DFT results

| formula | space group | case | theory | work function φ [eV] |
|---|---|---|---|---|
| orthorhombic CoIn₂ intermetallic | Fddd | (100) surface, thickness t = 6.4 Å | HSE06 | 4.01 |
| tetragonal PtPd₅Ag₄ intermetallic | P4/mmm | (110) surface, thickness t = 7.9 Å | HSE12s | 4.81 |
| rhombohedral Fe₄CoAl₂ intermetallic | R-3m | (0001) surface, thickness t = 5.8 Å | PBEsol+SOC | 4.45 |
| monoclinic InGeTe₃ (010) | P2₁/m | thickness t = 6.4 Å | PBEsol | 5.11 |
| monoclinic Ir₂Rh₃ intermetallic | P2₁/m | (010) surface, thickness t = 5.7 Å | TM | 5.16 |
| orthorhombic LaSc₂Ga₄ intermetallic | Immm | (100) surface, thickness t = 8.1 Å | HSE06 | 3.65 |
| monoclinic CoNiInSb (cobalt nickel indium antimonide) | P2₁ | (100) surface, thickness t = 4.9 Å | PBEsol | 4.46 |
| monoclinic Sc₆Te₃SeS₂ (010) | C2/m | thickness t = 11.6 Å | r2SCAN+SOC | 3.09 |